DFT results

1. Cd1 Ga1 In1 Se4 [I$\bar{4}$]: SevenNet-l3i5 (machine-learned potential) G$_{VRH}$ 15.51 GPa, E$_{Hill}$ 39.64 GPa, single-crystal elastic constant C11 41.79 GPa, single-crystal elastic constant C12 23.22 GPa, single-crystal elastic constant C13 23.60 GPa, single-crystal elastic constant C33 43.45 GPa
2. Pt2GeSi [Pmc21], (010) surface, 18.2 Å film: DFT-PBE electronic density of states near the Fermi level (within about 0.2 eV) 0.386 states/eV per atom